First-principles data

When diffusion of O-site S via O vacancies in ferroelectric orthorhombic hafnium dioxide (path: the lowest for long-range travel along one line, charge 0) is calculated with r2SCAN meta-GGA (remark: a rival form or path lies close; energies and stresses disagree on it; not checked against measurements), the migration volume (positive if pressure raises the barrier) is 11.1 Å^3.
We ran rev-vdW-DF2//r2SCAN+rVV10 on S-covered (15.3 per nm²) rearranged C54-TiSi2(001), starting from the bare surface (in-plane supercell area: 1.57 nm2) (remark: a rebuilt layer, which a real surface needn't reach) and found that its work function (WF) is 5.10 eV and its work function shift with respect to the unmodified surface is 0.51 eV.
We ran HSE06 hybrid DFT on Os on Mg's site in MgO [Fm-3m] (charge +1, spin 1/2, about D4h symmetry, nucleus: Os with 6 O at 2.07 to 2.14 Å, part of the defect and with the most spin) (remark: transition-metal guests' couplings missed their lab check; the orbital term is left out, and may be large; the isotropic part lacks core polarization; in a test radical the isotropic part was over 25% off the all-electron value) and found that its ¹⁸⁹Os anisotropic hyperfine parameter b (A∥ = a + 2b) is -86.0 MHz.
When wz-ZnO with a cation-site Cd concentration of 8.33% ((0001) growth plane, +1% biaxial strain, disorder represented by a single quasi-random Zn44Cd4O48 supercell) is calculated with r2SCAN+rVV10 (remark: not checked against measurements), the a-axis length is 3.289 Å and the cell length c is 5.173 Å.
We ran PBE0-D3(BJ)//ωB97X-D3(BJ) on the reactant-side complex (gas-phase protolysis, Al(CH3)2Cl + H2O2 → Al(CH3)(OOH)Cl + CH4) (spin multiplicity 1) (remark: not checked against measurements) and found that its enthalpy at 298 K with respect to the infinitely separated reactants is -82.6 kJ/mol.
We ran ωB97X-V on the transition state of the gas-phase ligand exchange MoF5 + SiH(CH3)3 → MoHF4 + SiF(CH3)3 (doublet path) and found that its interatomic distance R(Mo-F) of the cleaving bond is 2.00 Å, its order of the breaking molybdenum-fluorine bond from Mayer analysis is 0.48, its interatomic distance R(Si-H) of the cleaving bond is 1.77 Å, its order of the breaking silicon-hydrogen bond from Mayer analysis is 0.31, its length of the forming Mo–H bond is 1.76 Å and its Mayer bond index for the forming Mo-H bond is 0.62.
When Al(CH3)2Cl* ⟶ Al(CH3)Cl* + CH3* on Al/Co-terminated CoAl(110) with a prior CH3 areal density of 6.6 per nm² (periodic surface cell of 0.91 square nanometres) is calculated with harmonic transition-state theory on r2SCAN+rVV10//rev-vdW-DF2 (remark: the same calculation in rev-vdW-DF2 missed its lab check on clean surfaces' barriers; the layer rearranges into a higher form than its reference, and a lower one may exist; an adsorbed state may be short-lived; the barrier may be too high, as the path starts above the reactants' lowest state; the saddle has no imaginary mode on a rigid slab; the energy of spin polarization is rev-vdW-DF2's; the slab's lower magnetic state isn't used; may be too fast, as any rise to the separated fragments isn't counted), the log10 of the forward rate coefficient in s⁻¹ at 200 °C is 2.3, the log10 of the forward rate coefficient in s⁻¹ at 300 °C is 4.1 and the log10 of the forward rate coefficient in s⁻¹ at 400 °C is 5.3.
When CH3CH2I* → CH3CHI* + H* on Mo(110) precovered with 5.3 I/nm² (periodic surface cell of 1.12 square nanometres) is calculated with harmonic transition-state theory on optB88-vdW//rev-vdW-DF2 (remark: the same calculation in rev-vdW-DF2 missed its lab check on clean surfaces' barriers; the barrier may be too high, as the path starts above the reactants' lowest state; the layer rearranges into a higher form than its reference, and a lower one may exist), the log10 of the forward rate coefficient in s⁻¹ at 200 °C is 0.1, the log10 of the forward rate coefficient in s⁻¹ at 300 °C is 2.2, the log10 of the forward rate coefficient in s⁻¹ at 400 °C is 3.7 and the log10 of the reactive uptake coefficient at 300 °C, excluding site blocking by the layer is -7.8.
We ran HISS on the In–Al complex (In(Ge)–Al(Ge)) in germanium (spin state with total moment 1 μB for defect charge -1 and 0 μB for defect charge -2) (remark: the pair isn't bound at some charges; such values missed their lab check) and found that its emission bandwidth at 0 K for electron capture by a center of charge -1 is 0.14 eV and its PL band width W(0 K) for hole capture by the -2 state is 0.12 eV.
We ran HSE06 hybrid DFT on interstitial H near the interface of SiO2 on the polar faces of GaN (1.8 Å into the amorphous SiO2 from interface 1, the Ga face, (0001), of GaN against SiO2, bonded to 1 O at charge +1, bonded to 1 Si at charge -1) (remark: one site in one model; shallow levels aren't counted; includes a wider rearrangement of the stack; its depth differs with its charge) and found that its q(EF = E_VBM), GaN is 1 e and its q (EF at GaN CBM) is -1 e.
We ran harmonic transition-state theory on RPBE//rev-vdW-DF2 on TaF5(ads) → TaF4(ads) + F(ads) on Al3Ta(110) (Al termination, H precoverage 17.2 nm⁻²) (periodic surface cell of 1.4 square nanometres) (remark: the surface itself rearranges; the search may have missed a lower arrangement of the layer; may include a further rebuilding of the surface; may be too fast, as any rise to the separated fragments isn't counted) and found that its log10 of the forward rate coefficient in s⁻¹ at 200 °C is 5.0, its log10 of the forward rate coefficient in s⁻¹ at 300 °C is 6.2 and its log10 of the forward rate coefficient in s⁻¹ at 400 °C is 7.1.
We ran r2SCAN ΔSCF on r2SCAN+rVV10 geometries on a C atom (bonded to O and 2 C, and to Ni of the surface; one of 2 alike) of intact adsorbed hexafluoroacetylacetone (enol) on bare, unpassivated (110) NiAl (coverage = 1.08/nm2) (remark: not checked against measurements) and found that its core-level C 1s binding-energy shift (relative to C bonded to O and 2 C in gaseous Hhfac, a mean over 2 such atoms, after adding the adsorbate-free surface's work function) is -3.71 eV, its initial-state part of the C 1s shift (relative to C bonded to O and 2 C in gaseous Hhfac, a mean over 2 such atoms, after adding the adsorbate-free surface's work function) is -0.75 eV and its final-state (screening) part of the C 1s shift (relative to C bonded to O and 2 C in gaseous Hhfac, a mean over 2 such atoms, after adding the adsorbate-free surface's work function) is -2.96 eV.